| Crystal | Symmetry | System | Functional | Remark | Result | experimental value |
|---|---|---|---|---|---|---|
| niobium tungsten silicide (NbW₃Si₈) | P4/mmm, no. 123 | neutral silicon vacancy defect (site 2 of 4), 48-atom cell | DFT-PBEsol | - | DOS within ~0.4 eV of EF 0.282 states/eV per atom | - |
| BaAuIn₃ intermetallic | I4mm, no. 107 | neutral indium vacancy defect (5-fold site), 25-atom cell | DFT-HSE06 | - | DOS within ~0.4 eV of EF 0.410 states/eV per atom | - |
| Y₆GeP₂Se₃ | P-1, no. 2 | - | DFT (LDA) | - | DOS within ~0.4 eV of EF 0.289 states/eV per atom | - |
| Sc₂CoNiGa₁₀ intermetallic | P4/mmm, no. 123 | neutral interstitial carbon, 28-atom cell | DFT-HSE06 | - | DOS within ~0.4 eV of EF 0.262 states/eV per atom | - |
| Mn3FeNi12 | Cmmm | neutral H interstitial, 32-atom cell | DFT (LDA) | - | DOS within ~0.4 eV of EF 0.913 states/eV per atom; spin polarization near EF -11.17 %; total spin moment per cell 39.62 μB; largest on-site spin moment 3.460 μB | - |
| Sc8Fe2InGa5 | I4/mmm | - | DFT-HSE06 | - | DOS within ~0.4 eV of EF 0.276 states/eV per atom | - |
| SrScSb | P4/nmm | Ti substituting for Sc, 1 in 8 | DFT-PBEsol | - | DOS within ~0.4 eV of EF 1.032 states/eV per atom | - |
| Ni3In | Pm-3m | - | DFT-PBEsol | - | DOS within ~0.4 eV of EF 1.149 states/eV per atom; spin polarization near EF -27.33 %; largest on-site spin moment 0.243 μB | - |
| La₂Pd₂In intermetallic | P4/mbm, no. 127 | neutral antisite palladium on the indium sublattice, 30-atom cell | DFT-PBEsol | - | DOS within ~0.4 eV of EF 0.631 states/eV per atom | - |
| Cu₂CaSb₂O₄Se₂ | P-1, no. 2 | phosphorus-for-selenium substitution, 1 in 8 | HSE06+D3(BJ) | - | DOS within ~0.4 eV of EF 0.247 states/eV per atom | - |
| Y₃Ni₂AuIn₃ intermetallic | P31m, no. 157 | - | DFT-HSE06 | - | DOS within ~0.4 eV of EF 0.440 states/eV per atom | - |
| NbAu₂ intermetallic | P6/mmm, no. 191 | - | HSEsol | - | DOS within ~0.4 eV of EF 0.244 states/eV per atom | - |
| In3AlN2As2 | Pm | - | DFT-r2SCAN | - | DOS within ~0.4 eV of EF 0.057 states/eV per atom | - |
| ordered WReS₀.₅Se₃.₅ | P1, no. 1 | neutral selenium vacancy defect (site 6 of 7), 24-atom cell | mTASK | - | DOS within ~0.4 eV of EF 0.278 states/eV per atom | - |
| Ag3Te | Pm-3m | neutral Ag vacancy, 32-atom cell | rev-vdW-DF2 | - | DOS within ~0.4 eV of EF 0.227 states/eV per atom | - |
| MnFe6Pt2Ni | P4mm | Co substituting for Fe (next to 8 Fe and 4 Ni), 16.7% Co | DFT-PBEsol | - | DOS within ~0.4 eV of EF 1.072 states/eV per atom; spin polarization near EF -26.99 %; total spin moment per cell 15.08 μB; largest on-site spin moment 2.878 μB | - |
| tungsten ruthenium boride (WRuB₄) | P-6m2, no. 187 | molybdenum-for-tungsten substitution, 1 in 4 | DFT-r2SCAN | - | DOS within ~0.4 eV of EF 0.296 states/eV per atom | - |
| titanium rhodium silicide (Ti₂RhSi₂) | P4/mbm, no. 127 | germanium-for-silicon substitution, 1 in 12 | r2SCAN+SOC | - | DOS within ~0.4 eV of EF 0.508 states/eV per atom | - |
| Ag₄Cu₃ intermetallic | I4mm, no. 107 | - | DFT-HSE06 | - | DOS within ~0.4 eV of EF 0.233 states/eV per atom | - |
| Mg₂Sc₃Cu intermetallic | P4/mmm, no. 123 | lead-for-magnesium substitution, 1 in 8 | DFT-r2SCAN | - | DOS within ~0.4 eV of EF 0.839 states/eV per atom | - |
| Mg₂WPd₉ intermetallic | P4/mmm, no. 123 | neutral antisite tungsten on the magnesium sublattice, 48-atom cell | DFT-HSE06 | - | DOS within ~0.4 eV of EF 0.298 states/eV per atom | - |
| karelianite (V₂O₃) | - | - | r2SCAN+rVV10 | - | DOS within ~0.4 eV of EF 0.480 states/eV per atom; spin polarization near EF 99.01 %; largest on-site spin moment 1.657 μB | ordered moment 1.2 μB (for V) |
| ZnO2 | Fm-3m | - | revTPSS | - | DOS within ~0.4 eV of EF 1.120 states/eV per atom | - |
| Cu3Au-type Ir₃V | - | tungsten-for-iridium substitution, 1 in 24 | BLYP | - | DOS within ~0.4 eV of EF 0.726 states/eV per atom | - |
| zirconium iridium phosphide (ZrIrP) | Pnma, no. 62 | tellurium-for-phosphorus substitution, 1 in 8 | DFT-r2SCAN | - | DOS within ~0.4 eV of EF 0.308 states/eV per atom | - |
| BaCaMgZn | F-43m | neutral Mg vacancy, 32-atom cell | DFT-PBEsol | - | DOS within ~0.4 eV of EF 0.868 states/eV per atom | - |
| Nb₁₄VSn intermetallic | P4/mmm, no. 123 | molybdenum-for-niobium substitution (site 3 of 5), 1 in 28 | DFT-PBEsol | - | DOS within ~0.4 eV of EF 1.107 states/eV per atom | - |
| Mg₇Au intermetallic | Fm-3m, no. 225 | - | rev-vdW-DF2 | doubtful | DOS within ~0.4 eV of EF 0.449 states/eV per atom | - |
| Ni11AgZnSb3 | P4mm | - | DFT-r2SCAN | - | DOS within ~0.4 eV of EF 0.748 states/eV per atom | - |
| U₄B₃C₅ | Pmm2, no. 25 | scandium-for-uranium substitution (site 1 of 4), 12.5% Sc | DFT-HSE06 | - | DOS within ~0.4 eV of EF 0.541 states/eV per atom | - |
| Ti5O9 | P-1 | Zr substituting for Ti (site 6 of 6), 1 in 10 | DFT-HSE06 | - | DOS within ~0.4 eV of EF 0.008 states/eV per atom; total spin moment per cell 4 μB; largest on-site spin moment 0.700 μB | - |
| Nb₈Pb intermetallic | I4/mmm, no. 139 | - | DFT-HSE06 | - | DOS within ~0.4 eV of EF 0.819 states/eV per atom | - |